Simulation summary

- fluorinated monoclinic HfO2(001), with 7.6 bridging F per nm², C atom (bonded to H and 2 C; one of 3 alike) of intact adsorbed pyridine, coverage 0.95 per nm²: r2SCAN on r2SCAN+rVV10 geometries (remark: one of several forms of this termination; the surface is metastable, as it has a lower form) ground-state partial charge on C from Bader analysis 0.07 e, Q_Bader of C (final state, incl. core-hole charge) -1.22 e, gain in QTAIM electron population of the adsorbate due to the core hole (exaggerates the charge transfer) 0.10, full span of initial-state C 1s XPS shifts within the set of like atoms (highest − lowest) 0.33 eV
- pristine Rh(111), C atom (bonded to 3 H and C; one of 3 alike) of intact adsorbed dicobalt hexacarbonyl tert-butylacetylene, surface coverage 1.01 nm⁻²: r2SCAN on r2SCAN+rVV10 geometries (remark: partly dissociated, with a bond stretched by over 18%; at best metastable, as a reacted form is lower) ground-state partial charge on C from Bader analysis -0.04 e, full span of initial-state C 1s XPS shifts within the set of like atoms (highest − lowest) 0.55 eV
- clean (100) surface of TiN, C atom (in CH3; bonded to 3 H, and to Ti of the surface; one of 2 alike) of the adsorbed product of the step AlMe2* → AlMe* + Me* (earlier: AlMe3 monomer dissociates at its bond to Me), surface coverage 0.86 nm⁻²: r2SCAN on r2SCAN+rVV10 geometries (remark: the program warned about the relaxation's electronic state; the product may have lower forms) ground-state partial charge on C from Bader analysis -0.44 e, Q_Bader of C (final state, incl. core-hole charge) -1.21 e, gain in QTAIM electron population of the adsorbate due to the core hole (exaggerates the charge transfer) 0.60, full span of initial-state C 1s XPS shifts within the set of like atoms (highest − lowest) 0.06 eV
- amorphous SiO2 with 2.1 OSiMe3 and 2.1 OH per nm², C atom (in C4H13HfO4; bonded to 3 H and O; C-O 1.40 Å; one of 3 alike) of reacted Hf(OMe)4 (turned into C4H13HfO4 (with H from the slab, on O)), coverage 0.69 per nm²: r2SCAN on r2SCAN+rVV10 geometries (remark: one small patch, and a learned potential made the glass; the surface is metastable, as it has a lower form; other products may be lower) ground-state partial charge on C from Bader analysis 0.59 e, Q_Bader of C (final state, incl. core-hole charge) -0.53 e, gain in QTAIM electron population of the adsorbate due to the core hole (exaggerates the charge transfer) 0.10, full span of initial-state C 1s XPS shifts within the set of like atoms (highest − lowest) 0.21 eV